Simulation summary

According to r2SCAN, a sheet of InS (two layers, turned 180°, S over In) has an electron affinity of 4.51 eV.
At the HSEsol level, a two-dimensional crystal of PbI₂ (two layers, parallel, I over Pb) shows an electron affinity of 3.82 eV.
At the PBEsol level, a sheet of CdSc2Se4 (two layers, parallel, Se over Sc) shows an electron affinity of 4.31 eV.
According to HSE06@PBE, a sheet of ZrSSe (two layers, parallel, S over Se) (remark: doubtful) has an electron affinity of 4.89 eV.
According to LDA, a two-dimensional crystal of CdCl₂ has an electron affinity of 4.08 eV.
According to PBEsol, a two-dimensional crystal of InSe has an electron affinity of 4.21 eV.
According to PBEsol, a sheet of MoTe2 (two layers, turned 180°, Te over Mo) has an electron affinity of 2.95 eV.
According to LDA, a two-dimensional crystal of SnSb₂Te₄ has an electron affinity of 4.66 eV.
At the r2SCAN level, a two-dimensional crystal of SnSe₂ (two layers, turned 180°, Se over Se) shows an electron affinity of 5.32 eV.
At the LDA level, a sheet of InTe (two layers, parallel, Te over Te) shows an electron affinity of 3.99 eV.
According to HSE06, a two-dimensional crystal of VTe₂ has an electron affinity of 4.60 eV.
At the PBE+D4 level, a sheet of Bi2Se3 shows an electron affinity of 4.98 eV.
At the PBE+D3+SOC level, a two-dimensional crystal of Ga₂SeS (two layers, parallel, S over Se) (remark: doubtful) shows an electron affinity of 3.68 eV.
At the r²SCAN+D3(BJ) level, a two-dimensional crystal of InGaS₂ (two layers, turned 180°, S over a hollow) (remark: doubtful) shows an electron affinity of 4.05 eV.
According to r²SCAN+rVV10, a two-dimensional crystal of WS₂ (two layers, turned 180°, S over S) has an electron affinity of 3.98 eV.
At the optB86b-vdW level, a two-dimensional crystal of WSTe (two layers, turned 180°, S over a hollow) (remark: doubtful) shows an electron affinity of 3.27 eV.
At the r2SCAN level, a two-dimensional crystal of Tl₂O shows an electron affinity of 3.75 eV.
According to r²SCAN+rVV10, a two-dimensional crystal of WTe₂ has an electron affinity of 3.72 eV.
According to PBE, a two-dimensional crystal of NiBr₂ has an electron affinity of 5.10 eV.
According to r²SCAN+rVV10, a two-dimensional crystal of In₂SeS (two layers, turned 180°, Se over In) (remark: doubtful) has an electron affinity of 4.67 eV.
At the r²SCAN+rVV10 level, a two-dimensional crystal of BP (two layers, parallel, B over B) shows an electron affinity of 4.46 eV.
According to HSE06+D3(BJ), a sheet of InGaSSe (two layers, turned 180°, Se over In) (remark: doubtful) has an electron affinity of 4.51 eV.
According to r²SCAN+D3(BJ), a sheet of SnSSe (two layers, parallel, Se over S) (remark: doubtful) has an electron affinity of 5.64 eV.
At the r2SCAN level, a sheet of PtTe2 (two layers, turned 180°, Te over Te) shows an electron affinity of 4.30 eV.
According to PBE0+D3(BJ)-ATM, a two-dimensional crystal of InGaTe₂ (two layers, turned 180°, Te over Te) (remark: doubtful) has an electron affinity of 3.37 eV.
According to HSE06@PBE, a two-dimensional crystal of PtS₂ (two layers, parallel, S over S) has an electron affinity of 4.47 eV.
According to LDA, a two-dimensional crystal of SnS₂ has an electron affinity of 5.53 eV.
According to PW91, a sheet of PtSe2 has an electron affinity of 4.38 eV.
According to rev-vdW-DF2, a two-dimensional crystal of GaS has an electron affinity of 3.93 eV.
At the LDA level, a two-dimensional crystal of PbCl₂ (two layers, parallel, Cl over Cl) shows an electron affinity of 4.41 eV.
At the HSE06 level, a sheet of MoSeTe (two layers, turned 180°, Te over Se) (remark: doubtful) shows an electron affinity of 4.62 eV.
At the PBE level, a two-dimensional crystal of PtSeTe (two layers, turned 180°, Te over Se) (remark: doubtful) shows an electron affinity of 5.13 eV.